Calculated properties

When Au2Ge [P63/mmc] is calculated with PET-OMAD-S (machine-learned potential), the heat of formation is 0.1 eV atom⁻¹.
We ran RPBE on BrPRb4 [P-6m2] (remark: doubtful: it includes the strain energy of another functional's geometry) and found that its heat of formation is -0.5 eV atom⁻¹.
When AlBP2 [P3m1] is calculated with MS2 (remark: doubtful: it includes the strain energy of another functional's geometry), the heat of formation is -0.3 eV atom⁻¹.
We ran LAK on AuBiInNi3 [P3m1] (remark: doubtful: it includes the strain energy of another functional's geometry) and found that its heat of formation is 0.3 eV atom⁻¹.
When Se4SiZr [Cmmm] is calculated with SevenNet-l3i5 (machine-learned potential), the heat of formation is -0.6 eV atom⁻¹.
We ran PBE on GaIn5N6 [Cm] and found that its heat of formation is -0.1 eV atom⁻¹.
We ran PBE+U on Eu2Pt3Tm3 [P63/mcm] and found that its heat of formation is -0.9 eV atom⁻¹.
We ran vdW-DF-cx on Ga3In2Sb5 [I-4m2] (remark: doubtful: it includes the strain energy of another functional's geometry) and found that its heat of formation is -0.1 eV atom⁻¹.
We ran LDA on a two-dimensional crystal of GeMgSe2 (remark: doubtful: it includes the strain energy of another functional's geometry) and found that its heat of formation is -0.4 eV atom⁻¹.
We ran PBEsol on CdHgS2 [R-3m] (remark: doubtful: it includes the strain energy of another functional's geometry) and found that its heat of formation is -0.3 eV atom⁻¹.
We ran LDA on C2Hf3In2Sr3 [P-4m2] and found that its heat of formation is -0.1 eV atom⁻¹.
When Al2B2N3P [R3m] is calculated with PBE+D3 (remark: doubtful: it includes the strain energy of another functional's geometry), the heat of formation is -0.6 eV atom⁻¹.
When GaInSe3 [R32] is calculated with r²SCAN+D3(BJ)-ATM, the heat of formation is -0.6 eV atom⁻¹.
When P2TaV [C2] is calculated with r2SCAN, the heat of formation is -0.9 eV atom⁻¹.
We ran PBEsol on Ag5Hg [P3m1] (remark: doubtful: it includes the strain energy of another functional's geometry) and found that its heat of formation is 0.0 eV atom⁻¹.
When Ge4Si3Zr [Cm] is calculated with PET-MAD-S 1.6 (machine-learned potential), the heat of formation is 0.0 eV atom⁻¹.